Computed values

Calculations on C on O's site with added H near the interface of amorphous Al2O3 on amorphous InGaZnO4 (6.3 Å into the amorphous InGaZnO4 from interface 2) with HSE06 (remark: one site in one model; shallow levels aren't counted; the passivant doesn't stay bonded at the defect; the defect moves or rebonds away from this site; its depth differs with its charge) yield a lowest-formation-energy charge state across the whole amorphous InGaZnO4 band gap of 7 e.